{"formula": "Zr3Co4Si4", "sg": "Immm", "xc": "PBEsol", "formation enthalpy [eV per atom]": -0.9}
{"formula": "Ta4CoIr5Al6", "sg": "I-42m", "xc": "SOGGA", "remark": "doubtful: it includes the strain energy of another functional's geometry", "formation enthalpy [eV per atom]": -0.4}
{"formula": "Y2SbTe", "sg": "P4/mmm", "xc": "HSE06", "remark": "doubtful: it includes the strain energy of another functional's geometry", "formation enthalpy [eV per atom]": -1.5}
{"formula": "Sr4RhAg2", "sg": "C2/m", "xc": "PBEsol", "formation enthalpy [eV per atom]": -0.2}
{"formula": "Ge2O3", "sg": "R-3", "case": "nanosheet, 1 ML", "xc": "HSE06", "remark": "doubtful: it includes the strain energy of another functional's geometry", "formation enthalpy [eV per atom]": -1.5}
{"formula": "Pb5S2SeTe2", "sg": "C2/m", "xc": "r2SCAN", "formation enthalpy [eV per atom]": -0.6}
{"formula": "half-Heusler MgCuSb", "sg": "F-43m", "xc": "PET-OMat-S (machine-learned potential)", "formation enthalpy [eV per atom]": -0.3}
{"formula": "Pd4Ag3AuZn2", "sg": "Amm2", "xc": "PET-OMAD-S (machine-learned potential)", "formation enthalpy [eV per atom]": -0.3}
{"formula": "CaYSn2", "sg": "P4/mmm", "xc": "PET-MAD-S 1.6 (machine-learned potential)", "formation enthalpy [eV per atom]": -0.7}
{"formula": "Hf2ZrNi2Si3", "sg": "C2/m", "xc": "r2SCAN+rVV10", "formation enthalpy [eV per atom]": -0.9}
{"formula": "In2Ga3As2Sb3", "sg": "Imm2", "xc": "HSE06", "remark": "doubtful: it includes the strain energy of another functional's geometry", "formation enthalpy [eV per atom]": -0.3}
{"formula": "Au12In3Sb", "sg": "Fmm2", "xc": "HSE06", "remark": "doubtful: it includes the strain energy of another functional's geometry", "formation enthalpy [eV per atom]": -0.1}
{"formula": "GaAl4AsSb4", "sg": "Imm2", "xc": "HSE06", "formation enthalpy [eV per atom]": -0.3}
{"formula": "Ba2Pt6SiAs", "sg": "R-3m", "xc": "HSE06", "remark": "doubtful: it includes the strain energy of another functional's geometry", "formation enthalpy [eV per atom]": -0.9}
{"formula": "ditantalum carbide", "sg": "P-31m", "xc": "r2SCAN", "formation enthalpy [eV per atom]": -0.7, "observed": "Ta2C (P-3m1): formation enthalpy = -51 kcal/mol (298 K)"}
{"formula": "Ba3Sr3SnGeO2", "sg": "R-3m", "xc": "LAK", "formation enthalpy [eV per atom]": -1.5}
{"formula": "Fr9Bi2Sb", "sg": "Immm", "xc": "PBEsol", "formation enthalpy [eV per atom]": -0.3}
{"formula": "Mn2Fe4CoPd5", "sg": "Pmm2", "xc": "HSE06", "remark": "not the ground state; doubtful: it includes the strain energy of another functional's geometry", "formation enthalpy [eV per atom]": -0.3}
{"formula": "Ba3SnO", "sg": "Imma", "xc": "r2SCAN", "formation enthalpy [eV per atom]": -1.6}
{"formula": "chromium disilicide", "sg": "Fddd", "xc": "PBEsol", "formation enthalpy [eV per atom]": -0.4, "observed": "CrSi2 (P6222): formation enthalpy = -23.1 kcal/mol, or -0.334 eV/atom (298 K)"}
{"formula": "NbPd2", "sg": "I4/mmm", "xc": "LDA", "remark": "doubtful: it includes the strain energy of another functional's geometry", "formation enthalpy [eV per atom]": -0.4}
{"formula": "In7N2P3As2", "sg": "Cm", "xc": "HSE06", "formation enthalpy [eV per atom]": -0.1}
{"formula": "Sc6Zn4CdSi", "sg": "Cmmm", "xc": "MACE-MPA-0 (machine-learned potential)", "formation enthalpy [eV per atom]": -0.4}
{"formula": "BiSbSi3S9", "sg": "P6_3", "xc": "LDA", "remark": "doubtful: it includes the strain energy of another functional's geometry", "formation enthalpy [eV per atom]": -0.5}